Q: What does r2SCAN+rVV10 give for TbMg(100)/CdF<sub>2</sub>(111), fit 3?
A: The shortest nearest-neighbour distance across the interface is 2.12 angstrom and the interface dipole is -1.47 eV.

Task: estimate the r2SCAN+rVV10 result for Pm-3m LaB6(111) on Pm-3m SrHg(111).
Answer: ideal work of separation 1.48 J m-2, shortest nearest-neighbour distance across the interface 2.87 angstrom and interfacial contact potential 1.55 eV

Task: estimate the r2SCAN with HSE06 band edges result for Nb/BeTe(110) (remark: this method failed a lab check: a barrier's change between two contacts on one III–V crystal; this method failed a lab check: a barrier's change between two nitrides or other such compounds on Si or Ge).
Answer: E<sub>c</sub> − E<sub>F</sub> at the interface 1.27 eV and E<sub>F</sub> − E<sub>v</sub> at the interface 1.14 eV

Q: What does r2SCAN+rVV10 give for Fm-3m KCl(100) on I-4 ZnIn2Te4(001), fit 2?
A: The ideal work of separation is 0.326 J m-2, the shortest nearest-neighbour distance across the interface is 2.82 angstrom and the interface dipole is -1.92 eV.